When monoclinic Sb₂AsS₂ (C2/m, #12) is calculated with r2SCAN+rVV10, the effective hole mass along a direction tilted 10° from the c axis is 0.21 m₀, the valence-band hole effective mass at an angle of 10° to the reciprocal axis a* is 0.37 m₀ and the hole effective mass along the b axis is 0.78 m₀. We ran r2SCAN+rVV10 on RbLi2TeCl (I4mm) and found that its hole effective mass in the ab plane is 0.74 m₀. When trigonal KMnVCl₆ (P312, #149) is calculated with r2SCAN+U+rVV10, the hole effective mass in the ab plane is 4.6 m₀ and the mh* along c is 6.1 m₀. When monoclinic Ba₂HfTe₄ (P2₁/m, #11) is calculated with r2SCAN+rVV10, the hole effective mass along the b axis is 0.32 m₀, the hole effective mass mh* at 15° to the [101̄] axis is 2.4 m₀ and the hole effective mass mh* at 2° to the [101] axis is 4.3 m₀. We ran DFT (r2SCAN) on Ba2CdS2F2 (P-4m2) and found that its hole effective mass in the ab plane is 1.1 m₀. When orthorhombic MgScMoO₄ (Imma, #74) is calculated with r2SCAN+U, the hole effective mass along the b axis is 1.6 m₀, the mh* (∥ a) is 3.0 m₀ and the mh* along c is 16 m₀. When triclinic C₆H₁₈AsCl₂NSi₂ (P1̄, #2) is calculated with r2SCAN+rVV10, the hole effective mass mh* at 11° to the [101̄] axis is 3.5 m₀, the hole effective mass mh* at 14° to the [101] axis is 7.7 m₀ and the effective hole mass at 11 degrees from the direction perpendicular to the a–c plane is 20 m₀. When triclinic C₁₂H₈Cu₃N₁₄O₆ (P1̄, #2) is calculated with r2SCAN+rVV10, the hole effective mass mh* at 25° to the [111] axis is 4.2 m₀, the hole effective mass mh* at 7° to the [11̄1] axis is 11 m₀ and the hole effective mass mh* at 17° to the [11̄1̄] axis is 39 m₀. We ran r2SCAN+rVV10 on triclinic C₁₀H₈N₂OS₂ (P1̄, #2) and found that its hole effective mass mh* at 11° from [010] is 12 m₀ and its hole effective mass mh* at 17° to the [11̄1̄] axis is 48 m₀. We ran DFT (r2SCAN) on tetragonal YIn(PO₄)₂ (I4̄m2, #119) and found that its hole effective mass in the ab plane is 2.3 m₀ and its mh* along c is 8.6 m₀. When MnTiSnO6 (P42nm) is calculated with r2SCAN+U, the hole effective mass in the ab plane is 1.6 m₀ and the mh* along c is 1.9 m₀. When Sr5Ca3Mn7TiO24 (Cm) is calculated with r2SCAN+U, the hole effective mass along the b axis is 1.1 m₀ and the mh* (∥ a) is 1.2 m₀. When trigonal Nb₃I₇Cl (P3m1, #156) is calculated with r2SCAN+rVV10, the hole effective mass in the ab plane is 1.5 m₀. We ran DFT (r2SCAN) on monoclinic LaAlSe₂ (Pm, #6) and found that its hole effective mass along the b axis is 0.15 m₀, its valence-band hole effective mass at an angle of 6° to the reciprocal axis a* is 0.38 m₀ and its effective hole mass along a direction tilted 6° from the c axis is 1.6 m₀. We ran r2SCAN+rVV10 on rhombohedral Na₂PbGeCl₆ (R3, #146) and found that its hole effective mass in the ab plane is 1.1 m₀ and its mh* along c is 1.4 m₀. When rhombohedral Co₂InSnO₆ (R3, #146) is calculated with r2SCAN+U, the hole effective mass in the ab plane is 3.7 m₀ and the mh* along c is 3.9 m₀. We ran DFT (r2SCAN) on orthorhombic Pr₂CuO₄ (Cmce, #64) and found that its mh* along c is 0.61 m₀, its mh* (∥ a) is 5.4 m₀ and its hole effective mass along the b axis is 8.1 m₀. When triclinic C₃₆H₂₆Cl₂N₂O₈ (P1̄, #2) is calculated with r2SCAN+rVV10, the hole effective mass mh* at 2° from [100] is 1.1 m₀, the hole effective mass mh* at 12° to the [111̄] axis is 16 m₀ and the hole effective mass mh* at 22° to the [111] axis is 46 m₀. When triclinic AgH₃C₅O₃S (P1̄, #2) is calculated with DFT (r2SCAN), the m* of holes at 17° from the normal to (001) is 1.5 m₀, the hole effective mass mh* at 23° to the [11̄0] axis is 5.5 m₀ and the hole effective mass mh* at 14° to the [110] axis is 8.6 m₀. When rhombohedral InSiTe (R3̄m, #166) is calculated with r2SCAN+rVV10, the hole effective mass in the ab plane is 1.2 m₀ and the mh* along c is 0.11 m₀. When BaSr2CaCl8 (Pmmm) is calculated with r2SCAN+rVV10, the mh* (∥ a) is 1.2 m₀, the hole effective mass along the b axis is 1.3 m₀ and the mh* along c is 1.3 m₀. We ran DFT (r2SCAN) on monoclinic SrCaGaGeN (P2₁/m, #11) and found that its hole effective mass along the b axis is 0.082 m₀, its mh* along c is 1.1 m₀ and its mh* normal to the bc plane is 1.8 m₀. We ran DFT (r2SCAN) on monoclinic CuC₂N₈·H₂O (C2/c, #15) and found that its effective hole mass along a direction tilted 15° from the c axis is 6.0 m₀, its hole effective mass along the b axis is 7.1 m₀ and its valence-band hole effective mass at an angle of 15° to the reciprocal axis a* is 12 m₀. We ran DFT (r2SCAN) on Hf2N2S (P-3m1) and found that its hole effective mass in the ab plane is 0.59 m₀ and its mh* along c is 0.35 m₀.